ScTiCo2 (Fm-3m) was studied in DFT-LDA, where its density of states N(E) averaged over approximately EF ± 0.2 eV equals 1.020 states/eV per atom, its average electron speed at the Fermi level equals 2.988 10⁵ m/s and its largest single-site spin moment (m_max) equals 0.000 μ_B. A neutral Pd vacancy (next to 10 Pd and 2 Pt) in Pt2Pd7 (P-31m) (simulation box of 27 atoms) was studied in r2SCAN meta-GGA, where its density of states N(E) averaged over approximately EF ± 0.4 eV equals 1.561 states/eV per atom. A neutral Co vacancy in CoNi2Cu (P4/mmm) (vs. pure elements, 32 atoms/cell) was studied in r2SCAN meta-GGA, where its formation enthalpy equals 1.8 eV. Within DFT (PBEsol), the (001) NiHfAs2 surface (Pnma) (6.5 Å thick film) is found to have a work function φ of 4.9 eV. In4TeS3 (Fmm2) was studied in r2SCAN meta-GGA (remark: doubtful: the cell and its end members may not have kept one structure), where its excess enthalpy over a mechanical mixture of I4/mcm InTe and I4/mcm InS equals 24.50 meV per atom. A neutral Cu-on-Pt antisite in Co3PtCu4 (P2/m) (32-atom cell, from the pure elements) was studied in r2SCAN+rVV10, where its formation enthalpy equals 0.4 eV. Within r2SCAN meta-GGA, the (11-20) ordered Ga0.75Al0.25As surface (P3m1) (6.0 Å thick film) is found to have an electron affinity χ of 4.4 eV. A neutral Ca self-interstitial in Ba2CaAu (P4/mmm) (vs. pure elements, 32 atoms/cell) was studied in PET-OMAD-S (machine-learned potential), where its formation enthalpy equals 1.5 eV. the (001) Co4InO8 surface (F-43m) (12.2 Å thick film) was studied in r2SCAN meta-GGA, where its avg. NN distance rNN equals 1.880 Å, its separation of the film's two opposite outermost atomic planes equals 10.41 Å and its minimum nearest-neighbour distance equals 1.809 Å. A substitutional Zr impurity at the Y site in Y2ScAlN4 (C2/m) (substituted fraction x = 1/8) was studied in rev-vdW-DF2 (remark: doubtful: it includes the strain energy of another functional's geometry), where its substitutional energy equals -0.6 eV. A sheet of TiPtSe4 was studied in r2SCAN meta-GGA, where its electron affinity χ equals 4.8 eV. Within r2SCAN meta-GGA, the (11-20) Au2CuSn3 surface (P6322) (11.1 Å thick film) is found to have a density of states N(E) averaged over approximately EF ± 0.2 eV of 0.454 states/eV per atom. MgPt2Ga (Fmmm) was studied in rev-vdW-DF2, where its average volume per atom equals 15 Å^3/atom. Within SevenNet-l3i5 (machine-learned potential), Ga substituting for In (site 2 of 3) in Pt3In2 (P63/mmc) (1 in 16) is found to have a substitutional energy of -0.2 eV. Within DFT (PBEsol), AgAuCuGa2 (Fmm2) (remark: doubtful: it relaxed to a cell whose proportions differ from the given one's by over 8%) is found to have a B0 of 115 GPa. Within r2SCAN meta-GGA, the (11-20) MgHgBeS3 surface (P3m1) (7.7 Å thick film) is found to have an electron affinity χ of 3.7 eV. Within HSE06 hybrid DFT, LaIrAuGa2 (P4/nmm) is found to have a theoretical band gap of 0.0 eV. Within DFT (PBEsol), the (101) HfO2 surface (P42/nmc) (5.8 Å thick film) is found to have a surface energy per unit area of 1.2 J/m^2. Within r2SCAN meta-GGA, the (101) Sc5PtAu4 surface (P4/mmm) (13.2 Å thick film) is found to have a work function φ of 3.5 eV. A sheet of In2SiS3 (P-1) (3 layers) was studied in DFT-LDA, where its theoretical Eg (direct) equals 1.800 eV. A substitutional Pb impurity at the In site in InAl2C (P63/mmc) (substituted fraction x = 1/8) was studied in r2SCAN+rVV10+SOC, where its substitutional energy equals 0.4 eV. A neutral Sc vacancy in Sc2Pt9Zn (P4/mmm) (simulation box of 24 atoms) was studied in HSE06 hybrid DFT, where its density of states N(E) averaged over approximately EF ± 0.4 eV equals 0.640 states/eV per atom. Within DFT (PBEsol), NiAs-type MgTe is found to have a G_VRH of 23.29 GPa, a polycrystalline Young's modulus (Hill) of 60.46 GPa, a c11 of 81.62 GPa, a c12 of 37.90 GPa, a c13 of 28.54 GPa and a c33 of 96.26 GPa. the (10-10) V3Mo3Sb2 surface (R32) (4.1 Å thick film) was studied in DFT (PBEsol), where its density of states N(E) averaged over approximately EF ± 0.2 eV equals 0.868 states/eV per atom.